crystal  symmetry  system  functional  remark  result
Hf (hafnium metal)  P6₃/mmc  fluorine at an interstitial site (Fᵢ), P_F₂ = 1 bar, solid solution only, compounds not considered  RPBE on rescaled r²SCAN geometries  not checked against measurements; beyond the dilute limit, so only a formal value  log10 of the fluorine solubility (atoms per host atom) at 100 °C 36.3; log10 of the fluorine solubility (atoms per host atom) at 400 °C 18.3; log10 of the fluorine solubility (atoms per host atom) at 800 °C 10.0
Nb2N  P-31m  interstitial F, under 1 bar of F2, if no compound forms  r²SCAN+rVV10 on rescaled r²SCAN geometries  not checked against measurements; beyond the dilute limit, so only a formal value  log10 of the fluorine solubility (atoms per host atom) at 100 °C 7.5; log10 of the fluorine solubility (atoms per host atom) at 400 °C 2.0; log10 of the fluorine solubility (atoms per host atom) at 800 °C -0.4
NiSi2  Fm-3m  interstitial F, under 1 bar of F2, if no compound forms  r²SCAN+rVV10 on rescaled r²SCAN geometries  not checked against measurements; beyond the dilute limit, so only a formal value  log10 of the fluorine solubility (atoms per host atom) at 100 °C 1.3; log10 of the fluorine solubility (atoms per host atom) at 400 °C -1.1